- wurtzite MgSe, +2.4% biaxial strain in the (10-10) plane: LDA volume 26.4 Å³ per atom
- BaAl2SnO6 in R-3: vdW-DF2 volume 15.2 Å³ per atom
- ordered GaP0.25Sb0.75 in Cm, monoclinic: r2SCAN volume 26.5 Å³ per atom
- ordered Hf1.5Ti0.5Rh in P4mm, tetragonal: LDA volume 16.8 Å³ per atom
- Al3BSb2As2 in Amm2, orthorhombic: PBEsol volume 23.3 Å³ per atom
- Ge3Si6C in Cm, monoclinic: PBEsol volume 18.7 Å³ per atom
- HfSnO4 in C2/c, monoclinic, -0.75% biaxial strain in the (100) plane: MACE-MPA-0 (machine-learned potential) volume 11.5 Å³ per atom
- NiPtAl2 in Fm-3m: PET-OMat-S (machine-learned potential) volume 13.5 Å³ per atom